Relaxed structures from a DFT study of O on C's site next to interstitial F in SiC (P63mc); 4H polytype

They can include metastable forms, forms that only their symmetry keeps from distorting, and reference structures, such as a clean host or a free molecule. Many lattices were held, and may come from another functional. Learned potentials proposed many of the starting structures, and made any amorphous part.

A supercell with the defect (79 C, 1 F, 1 O and 80 Si atoms, net moment 1 μB), relaxed in r2SCAN:
161
Lattice="-6.1558 10.6622 0 7.6948 -2.6655 -10.0772 -12.3116 -5.3311 0" pbc="T T T"
Si -6.143 -5.329 -10.059
Si -0.002 -5.335 -10.073
Si -7.687 -2.675 -10.075
Si -4.616 -2.666 -10.076
Si 4.615 -2.679 -10.063
Si -3.076 0.002 -10.075
Si 3.079 0.001 -10.075
Si -4.604 2.664 -10.073
Si 1.543 2.669 -10.076
F -9.96 2.207 -8.942
C -3.134 -5.404 -8.187
C -6.2 -5.269 -8.182
C -7.697 -2.66 -8.189
C -4.619 -2.669 -8.188
C -1.562 -2.684 -8.191
C 1.504 -2.661 -8.192
C 4.529 -2.658 -8.184
C -9.216 -0.082 -8.217
C -6.131 -0.012 -8.198
C -3.068 0.007 -8.188
C -0.011 0 -8.192
C 3.058 0.014 -8.189
C -7.602 2.689 -8.211
C -4.589 2.662 -8.186
C -1.522 2.687 -8.19
C 1.531 2.678 -8.188
C -6.166 5.33 -8.185
C -3.086 5.335 -8.188
C 0.025 5.418 -8.189
O -11.387 3.014 -7.661
Si -3.102 -3.582 -7.562
Si -0.02 -3.56 -7.563
Si -6.178 -3.522 -7.555
Si -4.604 -0.89 -7.563
Si -1.547 -0.895 -7.564
Si 1.525 -0.884 -7.565
Si 4.589 -0.872 -7.558
Si -3.06 1.787 -7.558
Si 0.001 1.782 -7.564
Si 3.072 1.793 -7.561
Si -7.706 4.429 -7.555
Si -4.622 4.435 -7.558
Si -1.531 4.468 -7.56
Si 1.539 4.465 -7.561
Si -3.131 7.11 -7.56
Si -7.673 -0.89 -7.549
Si -8.831 1.547 -7.457
Si -6.123 1.759 -7.548
Si -4.729 -6.113 -7.443
Si -0.158 7.149 -7.443
C -7.691 -6.222 -5.663
C -3.088 -3.557 -5.671
C -9.236 -3.549 -5.668
C -6.166 -3.542 -5.657
C -10.778 -0.874 -5.668
C -7.695 -0.891 -5.653
C -4.616 -0.887 -5.664
C -1.543 -0.89 -5.671
C 1.536 -0.889 -5.672
C -9.235 1.78 -5.664
C -6.145 1.78 -5.653
C -3.074 1.777 -5.662
C 0 1.78 -5.672
C -7.703 4.442 -5.658
C -4.62 4.441 -5.663
C -1.54 4.44 -5.663
C -6.166 7.105 -5.67
C -3.092 7.105 -5.667
C -12.361 1.749 -5.592
C -10.773 4.494 -5.592
Si -1.552 -2.671 -5.061
Si -0.003 0.001 -5.06
Si 3.081 -0.001 -5.057
Si -10.793 2.677 -5.053
Si 1.538 2.679 -5.06
Si -4.623 7.991 -5.056
Si -6.169 -5.311 -5.01
Si -7.7 -2.661 -5.031
Si -4.623 -2.662 -5.04
Si -9.233 -0.006 -5.025
Si -6.156 0.002 -5.035
Si -3.078 0 -5.043
Si -7.683 2.67 -5.023
Si -4.611 2.666 -5.032
Si -1.537 2.662 -5.042
Si -9.226 5.345 -5.01
Si -6.159 5.329 -5.043
Si -3.081 5.328 -5.043
Si -0.01 5.317 -5.01
Si -1.566 7.998 -5.011
C -9.218 -5.335 -3.176
C -4.619 -2.665 -3.15
C -10.771 -2.648 -3.182
C 0.006 -0.005 -3.169
C -10.772 2.665 -3.155
C -6.156 5.329 -3.153
C -3.072 5.323 -3.155
C -7.711 7.985 -3.183
C -4.608 7.983 -3.177
C -7.698 -2.665 -3.143
C -12.312 -0.01 -3.132
C -9.235 0.001 -3.142
C -6.154 0 -3.146
C -3.076 -0.001 -3.148
C -13.859 2.667 -3.134
C -7.693 2.667 -3.141
C -4.612 2.665 -3.144
C -1.534 2.66 -3.147
C -12.315 5.336 -3.135
C -9.226 5.335 -3.13
Si -10.74 -4.421 -2.596
Si -6.16 8.845 -2.595
Si -7.689 -4.44 -2.516
Si -12.308 -1.782 -2.515
Si -9.235 -1.777 -2.517
Si -6.157 -1.777 -2.515
Si -3.079 -1.78 -2.526
Si -13.852 0.884 -2.514
Si -10.774 0.89 -2.515
Si -7.694 0.888 -2.516
Si -4.616 0.889 -2.515
Si -1.537 0.885 -2.531
Si -3.073 3.549 -2.515
Si -15.394 3.555 -2.522
Si -12.311 3.555 -2.516
Si -9.234 3.555 -2.515
Si -6.152 3.554 -2.514
Si -10.77 6.221 -2.512
Si -7.69 6.221 -2.514
Si -4.611 6.207 -2.53
C -10.717 -4.411 -0.74
C -6.156 8.823 -0.738
C -12.308 -1.781 -0.623
C -9.24 -1.783 -0.617
C -6.157 -1.777 -0.621
C -13.849 0.884 -0.624
C -10.772 0.89 -0.621
C -7.697 0.887 -0.623
C -4.608 0.888 -0.622
C -1.5 0.864 -0.591
C -3.067 3.541 -0.622
C -15.391 3.555 -0.626
C -12.306 3.554 -0.625
C -9.232 3.557 -0.622
C -6.154 3.555 -0.622
C -13.829 6.221 -0.63
C -10.765 6.222 -0.622
C -7.687 6.23 -0.617
C -4.605 6.198 -0.64
C -9.234 8.885 -0.63
Si 0.097 -0.055 -0.319
Si -10.782 -2.683 -0.011
Si -9.239 -0.005 0
Si -6.159 0 0
Si -13.844 2.661 -0.001
Si -7.696 2.666 -0.001
Si -15.361 5.342 -0.022
Si -9.226 5.338 -0.001
Si -10.774 7.996 0.001
Si -7.689 8.014 -0.014
Si -4.614 7.966 -0.027

A supercell with the defect (47 C, 1 F, 1 O and 48 Si atoms, net moment 1 μB), relaxed in r2SCAN:
97
Lattice="9.2337 5.3311 0 -9.2337 5.3311 0 0 5.3311 10.0772" pbc="T T T"
Si -6.148 5.328 0.007
Si -3.068 5.34 0.02
Si 3.076 5.326 0.004
Si -4.602 8.003 0
Si -1.533 8.003 0.001
Si 1.542 7.983 -0.001
Si 4.613 7.986 0.023
F -0.695 2.199 1.186
C 1.637 2.679 1.872
C -6.156 5.331 1.888
C -0.057 5.261 1.892
C 3.064 5.331 1.893
C -3.126 5.408 1.898
C 6.183 5.412 1.893
C -4.598 8.042 1.889
C -1.547 8.007 1.891
C 1.509 7.955 1.889
C 4.522 7.995 1.9
C 0.034 10.577 1.873
O -2.175 3.025 2.39
Si -4.638 4.45 2.514
Si 1.531 4.428 2.516
Si 4.621 4.477 2.521
Si -6.11 7.107 2.524
Si -0.029 7.083 2.517
Si 3.03 7.091 2.524
Si -3.091 7.155 2.523
Si 1.561 9.735 2.52
Si -1.534 9.79 2.516
Si 0.333 1.591 2.56
Si -1.654 4.56 2.626
Si 5.99 7.142 2.631
C 1.539 4.437 4.411
C -6.144 7.104 4.419
C -3.086 7.118 4.418
C -0.002 7.105 4.412
C 3.067 7.1 4.417
C -4.618 9.773 4.419
C -1.542 9.777 4.412
C 1.544 9.764 4.412
C 4.617 9.764 4.413
C -0.001 12.444 4.377
C -1.539 4.489 4.475
C 6.114 7.078 4.481
Si 0.013 5.339 5.05
Si 3.075 5.329 5.041
Si -7.682 7.999 5.037
Si -4.617 8.001 5.046
Si -1.543 7.998 5.026
Si 1.539 7.99 5.03
Si 7.676 8.006 5.016
Si 0 10.66 5.024
Si 3.079 10.66 5.037
Si -3.099 5.345 5.051
Si 4.595 7.994 5.064
Si -3.086 10.645 5.066
C 0.019 5.323 6.922
C -4.615 7.998 6.94
C -1.533 7.992 6.919
C 1.553 7.993 6.91
C 4.614 7.995 6.941
C -6.154 10.66 6.93
C 0 10.68 6.899
C 3.078 10.662 6.926
C 6.136 10.659 6.92
C -1.536 13.325 6.914
C 1.545 13.323 6.922
C -3.076 10.65 6.951
Si -1.54 6.185 7.501
Si 0.029 8.905 7.494
Si 0.005 14.207 7.548
Si 1.544 6.222 7.56
Si -6.156 8.887 7.565
Si -3.078 8.88 7.562
Si 3.084 8.889 7.556
Si 6.156 8.885 7.557
Si -4.618 11.549 7.568
Si -1.539 11.554 7.556
Si 1.54 11.55 7.554
Si 4.61 11.553 7.566
C -1.534 6.168 9.366
C 0.053 8.914 9.357
C 3.102 8.89 9.441
C 0.012 14.197 9.437
C 1.543 6.223 9.454
C -6.149 8.883 9.458
C -3.044 8.865 9.498
C 6.166 8.894 9.455
C -4.61 11.549 9.46
C 1.537 11.543 9.454
C -1.538 11.555 9.453
C 4.614 11.554 9.458
Si -1.452 7.952 9.772
Si 1.578 8.01 10.053
Si -0.007 10.651 10.069
Si 6.162 10.677 10.07
Si 0.013 15.958 10.053

A supercell with the defect (79 C, 1 F, 1 O and 80 Si atoms, net moment 1 μB), relaxed in PBEsol:
161
Lattice="-6.1558 10.6622 0 7.6948 -2.6655 -10.0772 -12.3116 -5.3311 0" pbc="T T T"
Si -6.146 -5.328 -10.061
Si -0.001 -5.334 -10.073
Si 4.611 -2.675 -10.065
Si -6.148 -0.004 -10.076
Si -3.073 0.001 -10.075
Si 3.081 -0.001 -10.076
Si 1.544 2.669 -10.076
F -9.923 2.192 -8.919
C -3.127 -5.404 -8.185
C -6.2 -5.272 -8.186
C -7.697 -2.668 -8.192
C -4.618 -2.669 -8.188
C -1.562 -2.685 -8.19
C 1.503 -2.661 -8.192
C 4.528 -2.658 -8.187
C -9.198 -0.075 -8.197
C -6.137 -0.009 -8.189
C -3.068 0.007 -8.188
C -0.011 0 -8.193
C 3.057 0.012 -8.188
C -7.596 2.67 -8.191
C -4.582 2.664 -8.19
C -1.52 2.688 -8.19
C 1.534 2.678 -8.188
C -6.164 5.328 -8.185
C -3.083 5.334 -8.189
C 0.028 5.412 -8.187
O -11.374 3.005 -7.67
Si -3.1 -3.585 -7.562
Si -0.02 -3.559 -7.561
Si -6.173 -3.526 -7.554
Si -4.602 -0.891 -7.561
Si -1.546 -0.897 -7.563
Si 1.524 -0.885 -7.564
Si 4.59 -0.875 -7.561
Si -3.054 1.785 -7.557
Si 0.002 1.781 -7.564
Si 3.071 1.788 -7.559
Si -7.7 4.43 -7.551
Si -4.619 4.439 -7.558
Si -1.528 4.47 -7.56
Si 1.541 4.46 -7.558
Si -3.131 7.108 -7.56
Si -7.666 -0.915 -7.55
Si -8.941 1.611 -7.507
Si -6.098 1.765 -7.548
Si -4.724 -6.103 -7.444
Si -0.167 7.139 -7.443
C -7.692 -6.223 -5.665
C -3.089 -3.557 -5.671
C -9.237 -3.549 -5.666
C -6.168 -3.542 -5.657
C -10.781 -0.875 -5.668
C -7.696 -0.888 -5.658
C -4.619 -0.888 -5.664
C -1.544 -0.89 -5.671
C 1.534 -0.889 -5.67
C -9.239 1.782 -5.682
C -6.149 1.777 -5.657
C -3.076 1.777 -5.662
C -0.002 1.78 -5.671
C -7.703 4.444 -5.657
C -4.621 4.44 -5.664
C -1.542 4.44 -5.664
C -6.167 7.106 -5.669
C -3.094 7.105 -5.667
C -12.361 1.749 -5.59
C -10.774 4.493 -5.592
Si -1.553 -2.67 -5.059
Si -0.005 0.002 -5.059
Si 3.08 -0.002 -5.056
Si -10.796 2.677 -5.055
Si 1.536 2.678 -5.059
Si -4.624 7.992 -5.054
Si -6.171 -5.311 -5.011
Si -7.702 -2.66 -5.03
Si -4.623 -2.663 -5.038
Si -9.236 -0.006 -5.034
Si -6.156 0.001 -5.035
Si -3.079 -0.001 -5.043
Si -7.685 2.671 -5.03
Si -4.613 2.666 -5.033
Si -1.538 2.663 -5.041
Si -9.226 5.347 -5.009
Si -6.159 5.33 -5.041
Si -3.082 5.329 -5.043
Si -0.012 5.315 -5.008
Si -1.568 7.999 -5.011
C -9.218 -5.336 -3.173
C -10.772 -2.648 -3.18
C -3.078 -0.003 -3.151
C 0.004 -0.004 -3.163
C -10.77 2.664 -3.157
C -6.156 5.329 -3.152
C -3.073 5.323 -3.155
C -7.711 7.986 -3.179
C -4.607 7.984 -3.173
C -7.698 -2.664 -3.143
C -4.62 -2.666 -3.149
C -12.313 -0.01 -3.129
C -9.236 0.002 -3.149
C -6.156 0 -3.147
C -13.86 2.667 -3.132
C -7.695 2.666 -3.147
C -4.613 2.664 -3.145
C -1.535 2.662 -3.148
C -12.316 5.335 -3.134
C -9.225 5.336 -3.13
Si -10.74 -4.421 -2.592
Si -6.159 8.846 -2.59
Si -7.691 -4.44 -2.515
Si -12.308 -1.782 -2.514
Si -9.236 -1.776 -2.518
Si -6.156 -1.777 -2.514
Si -3.079 -1.781 -2.525
Si -13.852 0.884 -2.513
Si -10.774 0.889 -2.516
Si -7.695 0.888 -2.519
Si -4.617 0.888 -2.516
Si -1.543 0.887 -2.535
Si -3.074 3.549 -2.516
Si -15.394 3.556 -2.519
Si -12.31 3.553 -2.516
Si -9.233 3.554 -2.515
Si -6.153 3.554 -2.516
Si -10.77 6.221 -2.513
Si -7.689 6.221 -2.512
Si -4.611 6.208 -2.529
C -10.714 -4.412 -0.727
C -6.153 8.825 -0.724
C -12.306 -1.783 -0.621
C -9.237 -1.781 -0.62
C -6.155 -1.777 -0.621
C -13.848 0.884 -0.622
C -10.769 0.889 -0.623
C -7.695 0.887 -0.626
C -4.61 0.888 -0.624
C -1.513 0.871 -0.6
C -3.067 3.542 -0.624
C -15.388 3.555 -0.622
C -12.304 3.553 -0.624
C -9.23 3.557 -0.623
C -6.152 3.555 -0.623
C -13.828 6.221 -0.627
C -10.762 6.222 -0.623
C -7.686 6.229 -0.617
C -4.604 6.199 -0.637
C -9.231 8.885 -0.628
Si 0.077 -0.041 -0.344
Si -10.777 -2.68 -0.007
Si -15.38 -0.011 -0.001
Si -12.309 -0.001 0.001
Si -9.236 -0.004 -0.001
Si -6.158 0 -0.001
Si -7.694 2.665 -0.002
Si -15.357 5.341 -0.015
Si -12.295 5.33 0
Si -9.224 5.337 -0.001
Si -10.772 7.997 0.001
Si -7.688 8.011 -0.008
Si -4.609 7.965 -0.02

A supercell with the defect (79 C, 1 F, 1 O and 80 Si atoms, net moment 1 μB), relaxed in RPBE:
161
Lattice="-6.1558 10.6622 0 7.6948 -2.6655 -10.0772 -12.3116 -5.3311 0" pbc="T T T"
Si -6.145 -5.328 -10.061
Si -0.002 -5.334 -10.073
Si -4.615 -2.666 -10.076
Si 4.612 -2.676 -10.065
Si -3.074 0.001 -10.075
Si 3.08 0 -10.076
Si 1.544 2.669 -10.076
F -9.93 2.196 -8.926
C -3.129 -5.404 -8.185
C -6.201 -5.27 -8.186
C -7.697 -2.666 -8.191
C -4.618 -2.668 -8.188
C -1.562 -2.685 -8.19
C 1.502 -2.661 -8.192
C 4.526 -2.658 -8.187
C -9.202 -0.079 -8.201
C -6.136 -0.01 -8.19
C -3.068 0.007 -8.187
C -0.012 0 -8.193
C 3.057 0.013 -8.188
C -7.595 2.676 -8.195
C -4.583 2.664 -8.189
C -1.52 2.688 -8.19
C 1.533 2.677 -8.187
C -6.165 5.329 -8.185
C -3.084 5.334 -8.189
C 0.027 5.414 -8.188
O -11.379 3.008 -7.663
Si -3.101 -3.585 -7.562
Si -0.021 -3.559 -7.562
Si -6.174 -3.524 -7.554
Si -4.602 -0.891 -7.561
Si -1.547 -0.896 -7.563
Si 1.524 -0.884 -7.565
Si 4.59 -0.874 -7.561
Si -3.055 1.786 -7.557
Si 0.002 1.781 -7.564
Si 3.071 1.789 -7.56
Si -7.702 4.43 -7.552
Si -4.62 4.438 -7.558
Si -1.528 4.469 -7.56
Si 1.54 4.461 -7.559
Si -3.132 7.108 -7.56
Si -7.668 -0.91 -7.549
Si -8.913 1.595 -7.493
Si -6.103 1.764 -7.547
Si -4.725 -6.1 -7.442
Si -0.169 7.138 -7.441
C -7.691 -6.223 -5.665
C -3.089 -3.557 -5.671
C -9.236 -3.549 -5.667
C -6.167 -3.542 -5.657
C -10.78 -0.875 -5.668
C -7.695 -0.889 -5.657
C -4.618 -0.888 -5.665
C -1.544 -0.89 -5.671
C 1.535 -0.889 -5.671
C -9.238 1.782 -5.676
C -6.148 1.778 -5.655
C -3.075 1.777 -5.662
C -0.001 1.78 -5.671
C -7.703 4.443 -5.658
C -4.621 4.44 -5.663
C -1.542 4.439 -5.664
C -6.167 7.105 -5.669
C -3.093 7.105 -5.668
C -12.362 1.747 -5.588
C -10.772 4.495 -5.589
Si -1.553 -2.67 -5.06
Si -0.004 0.002 -5.06
Si 3.081 -0.002 -5.058
Si -10.796 2.677 -5.055
Si 1.537 2.679 -5.06
Si -4.623 7.992 -5.055
Si -6.17 -5.311 -5.01
Si -7.702 -2.66 -5.03
Si -4.623 -2.663 -5.039
Si -9.235 -0.005 -5.032
Si -6.156 0.001 -5.035
Si -3.079 -0.001 -5.044
Si -7.685 2.67 -5.029
Si -4.612 2.666 -5.032
Si -1.538 2.662 -5.042
Si -9.225 5.347 -5.008
Si -6.159 5.329 -5.042
Si -3.082 5.328 -5.044
Si -0.012 5.314 -5.008
Si -1.568 7.998 -5.01
C -9.217 -5.337 -3.175
C -10.772 -2.647 -3.181
C -3.078 -0.003 -3.15
C 0.005 -0.004 -3.164
C -10.771 2.664 -3.156
C -6.156 5.329 -3.152
C -3.073 5.323 -3.155
C -7.712 7.985 -3.181
C -4.606 7.984 -3.174
C -7.698 -2.664 -3.142
C -4.62 -2.666 -3.149
C -12.313 -0.01 -3.129
C -9.236 0.002 -3.147
C -6.155 0 -3.146
C -13.86 2.667 -3.131
C -7.695 2.666 -3.145
C -4.613 2.665 -3.145
C -1.535 2.662 -3.148
C -12.315 5.335 -3.133
C -9.225 5.336 -3.129
Si -10.739 -4.42 -2.595
Si -6.16 8.845 -2.593
Si -7.69 -4.44 -2.515
Si -12.308 -1.783 -2.513
Si -9.236 -1.776 -2.517
Si -6.156 -1.777 -2.514
Si -3.079 -1.781 -2.525
Si -13.852 0.884 -2.513
Si -10.774 0.89 -2.515
Si -7.695 0.888 -2.519
Si -4.617 0.888 -2.516
Si -1.542 0.887 -2.533
Si -3.074 3.549 -2.515
Si -15.394 3.556 -2.519
Si -12.31 3.554 -2.516
Si -9.234 3.554 -2.515
Si -6.153 3.554 -2.515
Si -10.77 6.221 -2.512
Si -7.689 6.221 -2.512
Si -4.611 6.208 -2.53
C -10.713 -4.41 -0.733
C -6.155 8.822 -0.73
C -12.307 -1.783 -0.621
C -9.238 -1.781 -0.619
C -6.156 -1.777 -0.621
C -13.848 0.884 -0.623
C -10.77 0.889 -0.622
C -7.696 0.887 -0.625
C -4.61 0.888 -0.624
C -1.511 0.87 -0.598
C -3.067 3.542 -0.624
C -15.39 3.555 -0.622
C -12.305 3.553 -0.624
C -9.231 3.557 -0.622
C -6.153 3.555 -0.622
C -13.827 6.221 -0.628
C -10.762 6.222 -0.622
C -7.686 6.229 -0.617
C -4.604 6.197 -0.638
C -9.232 8.885 -0.629
Si 0.081 -0.044 -0.349
Si -10.778 -2.68 -0.007
Si -15.38 -0.011 0
Si -9.237 -0.004 -0.001
Si -6.159 0 -0.001
Si -13.843 2.662 0.001
Si -7.695 2.665 -0.002
Si -15.357 5.342 -0.017
Si -12.295 5.329 0.001
Si -9.225 5.337 -0.001
Si -10.773 7.997 0
Si -7.689 8.011 -0.009
Si -4.611 7.964 -0.022
